Task: estimate the r2SCAN meta-GGA result for the (11-20) MgCdSSe surface (P3m1, #156) (film thickness 12.5 Å).
Answer: ionization potential 6.49 eV

Task: estimate the PBE+D3(BJ) result for a two-dimensional crystal of Sb2Te3 (R-3m, #166) (layer number N = 1).
Answer: ionization potential 4.88 eV